{"formula": "CH₂CCH on the (101̄1) surface of ruthenium", "xc": "r2SCAN+rVV10//rev-vdW-DF2", "remark": "the same calculation in rev-vdW-DF2 missed its lab check", "energy of formation from CH₄(g) and H₂(g) [eV]": 2.16}
{"formula": "an interstitial O2 molecule in amorphous Ga-Zn oxide (Ga:Zn = 1:1)", "case": "at a site beside a void where it rests at charge 0 as a triplet O2 molecule, with O bonded to no metal, and O bonded to no metal, Fermi level at the conduction band minimum, against O2 gas", "xc": "HSE06 (relaxed in HSE06)", "remark": "a learned potential made the glass; not checked against measurements, and a related check on crystals missed; without dispersion; one site in one model", "formation energy in charge state 0 [eV]": 1.15, "formation energy in charge state -1 [eV]": 0.28, "formation energy in charge state -2 [eV]": -0.43}
{"formula": "N_O defect in amorphous InGaZnO₄", "case": "O site, bond lengths before defect formation: 1.81 Å to Ga, 2.00 Å to Zn, 2.10 Å to In, εF at CBM, vs. ½N₂ and ½O₂", "xc": "HSE06", "remark": "a learned potential made the glass; not checked against measurements, and a related check on crystals missed; a single hole may be bound too weakly; one site in one model", "formation energy in charge state 0 [eV]": 4.84}
{"formula": "CH₃CHCHC/NiAl(110) with mixed Al/Ni termination", "xc": "optB88-vdW//rev-vdW-DF2", "remark": "the same calculation in rev-vdW-DF2 missed its lab check", "energy of formation from CH₄(g) and H₂(g) [eV]": 4.34}
{"formula": "incoming C atom adsorbed on Rh(111) with 6.0 I per nm² already on the surface", "case": "cell cross-section 1.01 nm^2", "xc": "r2SCAN+rVV10//rev-vdW-DF2", "remark": "the same calculation in rev-vdW-DF2 missed its lab check on clean surfaces; the slab's lower magnetic state isn't used", "energy of formation from CH₄(g) and H₂(g) [eV]": 2.20, "adsorption energy relative to that on the clean surface (positive = destabilized) [eV]": 0.80}
{"formula": "Al(N(CH3)2)(CH3) adsorbed on Mo(321)", "xc": "optB88-vdW//rev-vdW-DF2", "remark": "the same calculation in rev-vdW-DF2 missed its lab check", "ΔE_form (ref. Al(s), CH₄(g), NH₃(g), H₂(g)) [eV]": -0.57}
{"formula": "atomic Mo adsorbed on Si-terminated tetragonal MoSi2(112) precovered with 12.1 O per nm²", "case": "1.24 nm² cell", "xc": "optB88-vdW//rev-vdW-DF2", "remark": "the same calculation in rev-vdW-DF2 missed its lab check on clean surfaces; the surface itself rearranges; the layer rearranges into a higher form than its reference, and a lower one may exist; an adsorbed atom has sunk below the surface; the layer has a lower arrangement that the search missed; may include a further rebuilding of the surface", "formation energy, Mo(s) reference [eV]": 1.24, "adsorption energy relative to that on the clean surface (positive = destabilized) [eV]": 0.54}
{"formula": "Al(N(CH3)2)2 adsorbed on Al-terminated θ-CuAl2(001)", "xc": "optB88-vdW//rev-vdW-DF2", "remark": "the same calculation in rev-vdW-DF2 missed its lab check", "ΔE_form (ref. Al(s), CH₄(g), NH₃(g), H₂(g)) [eV]": 1.13}
{"formula": "O interstitial in amorphous In-Ga-Zn-O (In:Ga:Zn = 10:1:1)", "case": "site hosting a peroxide anion at net defect charge 0, cation–O distances 1.87 Å (Ga) and 2.24 Å (In) for one atom, 2.21 and 2.30 Å (both In) for the other, electron chemical potential at the CBM, ½O₂ reference state", "xc": "HISS", "remark": "a learned potential made the glass; not checked against measurements, and a related check on crystals missed; a single hole may be bound too weakly; one site in one model", "formation energy in charge state -1 [eV]": 0.78}
{"formula": "CH₃NC(CH₃)NCH/CoSi(100) with mixed Co/Si termination", "xc": "optB88-vdW//rev-vdW-DF2", "remark": "the same calculation in rev-vdW-DF2 missed its lab check", "formation energy relative to CH₄(g), NH₃(g) and H₂(g) [eV]": 3.62}
{"formula": "atom of cobalt bound to the silicon-terminated (111) face of CoSi₂ already covered with 8.1 oxygen atoms per square nanometer", "case": "cell cross-section 1.12 nm^2", "xc": "r2SCAN+rVV10//rev-vdW-DF2", "remark": "the same calculation in rev-vdW-DF2 missed its lab check on clean surfaces; the surface itself rearranges; the layer rearranges into a lower form than its reference; the layer has a lower arrangement that the search missed; the search may have missed a lower arrangement of the layer; may include a further rebuilding of the surface", "formation energy, Co(s) reference [eV]": -0.58, "adsorption energy relative to that on the clean surface (positive = destabilized) [eV]": -0.30}
{"formula": "SiBr₂N(CH₃)₂* on Si-terminated t-WSi₂(112)", "xc": "r2SCAN+rVV10//rev-vdW-DF2", "remark": "the same calculation in rev-vdW-DF2 missed its lab check", "formation energy relative to CH₄(g), NH₃(g), SiH₄(g), HBr(g) and H₂(g) [eV]": -2.03}
{"formula": "F occupying the oxygen site in amorphous 2:3:1 In-Ga-Zn oxide", "case": "O site, pre-defect bonds 1.84/1.85 Å to Ga and 2.16 Å to In, EF = EC, vs. ½F₂ and ½O₂", "xc": "DD-PBE0", "remark": "a learned potential made the glass; not checked against measurements; one site in one model", "formation energy in charge state +1 [eV]": 0.33}
{"formula": "TiH(N(CH3)2)2Cl adsorbed on Al-terminated Al3Ti(110)", "xc": "r2SCAN+rVV10//rev-vdW-DF2", "remark": "the same calculation in rev-vdW-DF2 missed its lab check", "energy of formation from Ti(s), CH₄(g), NH₃(g), HCl(g) and H₂(g) [eV]": -0.83}
{"formula": "Ti(CH3CH(CH3)O) adsorbed on Si/Ti-terminated C54-TiSi2(131) (axes a < b < c)", "xc": "r2SCAN+rVV10//rev-vdW-DF2", "remark": "the same calculation in rev-vdW-DF2 missed its lab check", "ΔE_form (ref. Ti(s), CH₄(g), H₂O(g), H₂(g)) [eV]": -0.08}
{"formula": "B atom adsorbed on the Ir(211) surface", "xc": "optB88-vdW//rev-vdW-DF2", "remark": "the same calculation in rev-vdW-DF2 missed its lab check", "energy of formation from BH₃(g) and H₂(g) [eV]": -1.98}
{"formula": "H interstitial in amorphous In-Ga-Zn-O (In:Ga:Zn = 2:1:3)", "case": "site average, EF at the conduction-band edge, referenced to ½H₂", "xc": "HSE06 (relaxed in HSE06)", "remark": "a learned potential made the glass; not checked against measurements; some of its traps are shallow in r2SCAN, and may ionise in a larger cell", "formation energy in charge state -1 [eV]": 0.65}
{"formula": "interstitial molecular O₂ in amorphous indium zinc oxide (In:Zn = 5:1)", "case": "at a site beside a void where it rests at charge 0 as a triplet O2 molecule, with O bonded to In at 2.64 Å, and O bonded to In at 2.47 Å, Fermi level at the conduction band minimum, against O2 gas", "xc": "HSE06", "remark": "a learned potential made the glass; not checked against measurements, and a related check on crystals missed; without dispersion; one site in one model", "formation energy in charge state 0 [eV]": 0.96, "formation energy in charge state -1 [eV]": 0.39}
{"formula": "surface-bound CHCN on aluminum-terminated RuAl(100)", "xc": "rev-vdW-DF2", "remark": "this method missed its lab check", "formation energy relative to CH₄(g), NH₃(g) and H₂(g) [eV]": 2.78}